Simulation summary

With r2SCAN on HSE06 geometries, we obtain for aluminum-site ruthenium (RuAl) in AlN (charge 0, spin 1/2, about C1 symmetry, nucleus: Al with 4 N at 1.88 to 1.89 Å, 3.15 Å from the atom with the most spin) a ²⁷Al nuclear quadrupole coupling constant (NQCC) of -1.70 MHz and an integrated spin magnetization in the atom's Voronoi volume of 0.008 electrons.